Simulation summary

According to HSE06 on r2SCAN+rVV10 geometries, a HfS2 monolayer on a polar CuInP2Se6 monolayer (√3×√3 supercell stacked on 1×1 with a 30° rotation, lattice mismatch taken up by the polar layer, whose dipole points towards the HfS2 on its side with Cu) (remark: not checked against measurements) has a theoretical electronic band gap of 0.99 eV.

According to HSE06 on r2SCAN+rVV10 geometries, polar Pca2₁ HfO2 containing Nd on 6.25% of cation sites together with compensating O-site vacancies on 1.56% of O sites ((111)-oriented film at -2% epitaxial strain, biaxial, one Hf30Nd2O63 special quasirandom structure, uniform switching in which polar layers become spacers and vice versa) (remark: 4f levels left out) has a theoretical electronic band gap (at the transition state) of 5.17 eV.

At the r²SCAN level, cubic rocksalt (B1) Al0.75Sc0.25N with zinc and zirconium substituting 2.08% and 2.08% of the cations, respectively (zero stress, one Al34Sc12ZrZnN48 special quasirandom structure (SQS)) (remark: the same calculation in HSE06 missed its lab check) shows a theoretical electronic band gap (counting any defect levels) of 1.84 eV.

According to HSE06 on r2SCAN+rVV10 geometries, the polar Pca2₁ phase of ZrO2 with 6.25 cat.% Y and Cl on 3.12% of anion sites (stress-free, one SQS (Zr30Y2O62Cl2), homogeneous switching, polar layers become spacers and spacers become polar) (remark: the band's highest image may be no saddle; another path to the same state is lower) has a theoretical electronic band gap (at the transition state) of 5.83 eV.

According to HSE06 on r2SCAN+rVV10 geometries, Al,Ti-codoped polar orthorhombic (Pca2_1) Hf0.5Zr0.5O2 with Al on 6.25% and Ti on 3.12% of the cation sites and compensating vacancies on 1.56% of the O sites (zero stress, one Zr15Hf14Al2TiO63 special quasirandom structure (SQS)) (remark: not checked against measurements) has a theoretical electronic band gap (counting any defect levels) of 5.00 eV.

At the DD-PBE0 on r2SCAN+rVV10 geometries level, a perovskite superlattice with BaTiO3 and BaZrO3 layered parallel to the (001) plane (3 and 1 cation planes in turn, stress-free, space group Pmc21) (remark: not checked against measurements) shows a theoretical electronic band gap of 4.19 eV.

At the r2SCAN+rVV10 level, tetragonal (P42/nmc) ZrO2 with Sc on 12.5% of the cation sites and compensating vacancies on 3.12% of the O sites (clamped to the polar phase's (111) plane at -2% biaxial strain, in its own lowest orientation, one quasi-random Zr28Sc4O62 cell) (remark: not checked against measurements) shows a theoretical electronic band gap (counting any defect levels) of 4.46 eV.

At the HSE06 on r2SCAN+rVV10 geometries level, Al0.75Sc0.25N, layered hexagonal, buckling suppressed by constraint, Zr dopant on 6.25% and compensating V_cation on 2.08% of cation sites (-3% biaxial strain relative to the wurtzite phase's (0001) plane, one Al32Sc12Zr3N48 SQS cell) (remark: this method missed its lab check) shows a theoretical electronic band gap (counting any defect levels) of 2.88 eV.